Simulation summary

- elementary step COOH* → CO2* + H* on O-covered Ru(0001) with 11.8 preadsorbed O atoms per nm², periodic surface cell of 1.02 square nanometres: harmonic transition-state theory on optB88-vdW//rev-vdW-DF2 (remark: the same calculation in rev-vdW-DF2 missed its lab check on clean surfaces' barriers) log10 of the forward rate coefficient in s⁻¹ at 200 °C -0.9, log10 of the forward rate coefficient in s⁻¹ at 300 °C 1.6, log10 of the forward rate coefficient in s⁻¹ at 400 °C 3.3, common logarithm of the rate constant of the back reaction in s⁻¹ per site, at 300 °C and unit coverages -4.1